DFT results

With r2SCAN, we obtain for Ti5Al2C3 in R-3m a DOS within ~0.4 eV of E_F of 0.310 states/eV per atom.
With r2SCAN, we obtain for rhombohedral Hf2Ti6C5 in R-3m a DOS within ~0.4 eV of E_F of 0.459 states/eV per atom and a ΔH_mix relative to Hf8C5 (R-3m) and Ti8C5 (R-3m) of 20.01 meV atom⁻¹.